First-principles data

| Compound | Symmetry | Case | Functional | Remark | Result | measured |
|---|---|---|---|---|---|---|
| beta-bismuth tetratitanate | - | P at the O position (P_O) (site 2 of 6), with 4.55% phosphorus | LDA+U | doubtful | computed widest band gap in the vicinity of the Fermi level 0.813 eV | undoped Bi2Ti4O11 (monoclinic, C2/c): optical gap 3.24 eV (powder, UV-Vis diffuse reflectance) |
| trigonal HgZnSSe | P3m1, No. 156 | N at the Se position (N_Se), substitution level 1/9 | DFT-PBEsol | - | computed widest band gap in the vicinity of the Fermi level 0.219 eV; computed energy gap between occupied and unoccupied states 0.000 eV | - |